DFT results

compound, symmetry, case, functional, remark, result
BaCuSi2O6, I41/acd, at 300 K, r2SCAN, -, median speed (heat carriers along the best direction) 1.7 km/s; median lifetime (heat carriers along the best direction) 1.2 ps
In7GaP8, No. 216, positive charge carriers (holes), r2SCAN+SOC, "The undoped crystal's own electrons and holes change the coefficient by 10 μV/K or more up to 10¹⁸ per cm³ at 900 K, and the second set's often at heavier doping and lower temperature too. Those values hang on the gap, and on giving electrons and holes the same relaxation time. r2SCAN usually makes a gap too narrow. HSE06 gives these bands a gap of 1.42 eV", Seebeck coefficient at 600 K (doping 1e+18 per cm³) 632 μV/K; Seebeck coefficient at 600 K (doping 1e+19 per cm³) 434 μV/K; Seebeck coefficient at 600 K (doping 1e+20 per cm³) 244 μV/K; Seebeck coefficient at 600 K (doping 1e+21 per cm³) 88 μV/K
thallium bismuth sulfide, No. 166, -, r2SCAN+rVV10, without LO-TO splitting, highest zone-center phonon frequency 246 cm⁻¹
Ag2AlAsS4, No. 1, -, r2SCAN, without LO-TO splitting, highest zone-center phonon frequency 503 cm⁻¹